Calculated properties

Within ωB97M-V/SMD//B3LYP-D4 with 12 explicit outer waters and a learned potential's vibrations, the aqueous conversion of [HfF(OH)3(H2O)3] (capped octahedral, singlet) to [HfF(OH)3(H2O)2] (octahedral, singlet) (balanced by liquid water) (remark: not checked against measurements; unsure by about 10 kJ/mol) is found to have a standard Gibbs energy change at 25 °C of 6.0 kJ/mol.
Mg substituting for one Si atom in the outermost atomic layer of Si-terminated IrSi(011) (indices refer to a cell with b < a < c) was studied in BEEF-vdW on rescaled rev-vdW-DF2 geometries (remark: the same calculation in rev-vdW-DF2 missed its lab check on pure metals), where its substitution energy (Mg taken from solid Mg, Si returned to solid Si) equals 0.33 eV.
Within HSE06 + Boltzmann transport with a constant mean free path, BaRu2P2 (space group I4/mmm) (r2SCAN structure) (remark: not checked against measurements) is found to have a transverse orbital magnetoresistance Δρ/ρ (averaged over three axes, with field times mean free path at 100 T nm) of 0.39 %, a transverse orbital magnetoresistance Δρ/ρ (averaged over three axes, with field times mean free path at 1000 T nm) of 20 %, a longitudinal orbital magnetoresistance Δρ/ρ (averaged over three axes, with field times mean free path at 100 T nm) of 0.12 % and a longitudinal orbital magnetoresistance Δρ/ρ (averaged over three axes, with field times mean free path at 1000 T nm) of 4.0 %.
the surface reaction CH2CN(ads) + O(ads) → CHCN(ads) + OH(ads) on Co(0001) was studied in harmonic transition-state theory on r2SCAN+rVV10//rev-vdW-DF2 (remark: the same calculation in rev-vdW-DF2 missed its lab check on barriers), where its log10 of the forward rate constant in s⁻¹ (200 °C, per site at unit coverages) equals 2.9, its log10 of the forward rate constant in s⁻¹ (300 °C, per site at unit coverages) equals 4.6, its log10 of the forward rate constant in s⁻¹ (400 °C, per site at unit coverages) equals 5.8 and its log10 of the backward rate constant in s⁻¹ (300 °C, per site at unit coverages) equals 5.3.
the gas-phase reaction Ga(OMe)3 → GaH(OMe)2 + HCHO was studied in ωB97M(2)//PBE0-D3(BJ) (remark: not checked against measurements), where its activation enthalpy at 298 K (one step) equals 173.2 kJ/mol.
Within HSE06//r2SCAN+rVV10, fluorinated rutile SnO2(110) with 4.7 terminal F/nm² and 4.7 bridging F/nm², plus 3.1 adsorbed HF/nm² (1.29 nm² supercell) (remark: a rebuilt layer, which a real surface needn't reach; sensitive to the slab's thickness) is found to have a highest occupied level of the slab's upper half (relative to vacuum) of -10.65 eV and a lowest unoccupied level of the slab's upper half (relative to vacuum) of -7.56 eV.
An O atom (bonded to 2 In, 1 Ga and 1 Zn; 3.20 Å from the defect) at an O vacancy (charge 0; the missing O was bonded to 1 In, 1 Ga and 1 Zn; nearest metals Ga at 1.5 Å, Zn at 1.7 Å, In at 2.1 Å, Ga at 2.8 Å and Ga at 3.3 Å) in a-InGaZnO4 at a low density of 5.53 g/cm³ was studied in LAK on r2SCAN geometries (remark: such values missed their lab check; a learned potential made the glass), where its quadrupole coupling C_Q of ¹⁷O equals -1.96 MHz.
An O vacancy in HfZrO4 (space group #7) (ordered alloy, lowest-energy configuration for each charge state) was studied in HSE06 (remark: its two charges lie on unlike sites or axes; not checked against measurements), where its transition level above valence band (+1/0) equals 3.86 eV, its pressure coefficient of the transition level's height above the valence band (+1/0) equals -6 meV/GPa and its pressure coefficient of the transition level's depth below the conduction band (+1/0) equals 17 meV/GPa.
Within LDA, (Al, F) co-doped rutile TiO2 with 1 Al replacing Ti and 1 F replacing O in 8 formula units (lowest-energy configuration found, (110) film coherently strained to RuO2, space group Cm, ideal rutile axes with a ≤ b, single domain at 0 K and constant strain) (remark: the same calculation in r2SCAN+rVV10 missed its lab check; the cell is polar, so this may be a frozen ferroelectric's response; undoped rutile TiO2 comes out much too soft) is found to have a permittivity between fields of ±1 MV/cm (normal to the film) of 139, a polarization induced by 1 MV/cm (normal to the film, in the stiffer sense) of 9.55 μC/cm² and an energy density stored at 1 MV/cm (normal to the film, in the stiffer sense) of 4.39 J/cm³.
Cobalt impurity atoms dissolved in Nb4N3 (space group #139) (chemical potentials bounded by the elemental phases or spontaneous vacancy formation, competing compounds not considered) was studied in PBEsol on r2SCAN geometries (remark: the same calculation in r2SCAN missed its lab check; this route is in doubt), where its equilibrium activation energy of diffusion by Nb vacancies, from its most stable site (Nb-rich) equals 5.54 eV and its equilibrium activation energy of diffusion by Nb vacancies, from its most stable site (N-rich) equals 2.95 eV.
The reaction N-H* + WOCl4 → N-WOCl3* + HCl on amorphous Si3N4 with 4.3 NH2 and 4.3 NH per nm² (1.16 nm² cell, gas at 10 Pa) was studied in transition-state theory on HSE06-D3(BJ)//r2SCAN+rVV10 (remark: r2SCAN+rVV10 missed its lab check on sticking probabilities; includes a surface proton's move; its edge-sharing tetrahedra may be unusually reactive; one patch of a glass that a learned potential made; the saddle may be that of another motion; the slab has a lower form), where its Arrhenius activation energy of the reaction from the adsorbed state (250 °C) equals 1.29 eV and its log10 of the rate constant of the reaction from the adsorbed state in s⁻¹ (250 °C) equals 3.3.
polar orthorhombic (Pca21) Hf0.5Zr0.5O2 with La on 6.25% of the cation sites, Ti on 3.12% of the cation sites and compensating vacancies on 1.56% of the O sites (stress-free, one quasi-random Zr15Hf14La2TiO63 cell, uniform polarization reversal with oxygen crossing the cation planes, through Pbcm) was studied in LDA (remark: the same calculation in r2SCAN+rVV10 missed its lab check; real films switch at far lower fields), where its intrinsic coercive field from the path's steepest slope (forward) equals 15.3 MV/cm and its intrinsic coercive field from the path's steepest slope (backward) equals 15.9 MV/cm.